Calculated properties

Task: estimate the HSE result for orthorhombic Fr4AgBr3 (#65).
Answer: calculated smallest direct gap 2.627 eV

Task: estimate the WC result for Ti2Al7 (Fmmm).
Answer: calculated band gap 0.00 eV

Q: What does SevenNet-0 (machine-learned potential) give for orthorhombic FeCo2Pt5 (#65)?
A: The formation energy is -0.06 eV per atom.

Task: estimate the r2SCAN+D3(BJ) result for C4H12P10S8 (P-1) (at 1 GPa).
Answer: calculated band gap 0.67 eV

Task: estimate the DFT-LDA result for In2Al3P3S3 (Pmm2).
Answer: calculated smallest direct gap 1.207 eV

Task: estimate the GGA-PBEsol result for orthorhombic Pb7In3O2 (#65).
Answer: volume 25.3 Å³ per atom

Q: What does r²SCAN give for RbZn4P3 (R-3m)?
A: The hole mass (harmonic mean over directions) is 0.253 m_e.

Task: estimate the rVV10 result for ZrMoSe2Te2 (P2/m).
Answer: density of states within about 0.2 eV of the Fermi level 0.640 states/eV per atom, spin polarisation near the Fermi level -5.78 %, shear modulus (Hill average) 23.25 GPa, Young's modulus (Hill average) 57.42 GPa, largest spin moment on one atom 0.347 μB and Poisson's ratio (Hill average) 0.235